r²SCAN ΔSCF on r²SCAN+rVV10 geometries predicts that a Ru atom (bonded to 4 O, and to O of the surface) of intact adsorbed RuO4 on bare (0001)-oriented slab of hexagonal La2O3 (adsorbed at a surface density of 0.83 × 10¹⁴ per cm²) (remark: not checked against measurements; less sure for a transition metal in a compound) has an initial-state component of the Ru 3d5/2 binding energy shift with respect to Ru coordinated by 4 O atoms in gaseous RuO4 of -0.83 eV.